Simulation summary

MgNi6Si4 (P-6m2), (20-21) surface; the study of adsorption in HSE06 (starting from r2SCAN's structures) (remark: on one of two sides that nearly tie); E_ads(H) from HSE06 -0.80 eV; HSE06 adsorption energy of H relative to that of CO 0.94 eV
Hf4BN2 (C2/m), (31-1) surface; the study of adsorption in HSE06 (starting from r2SCAN's structures); E_ads(H) from HSE06 -0.84 eV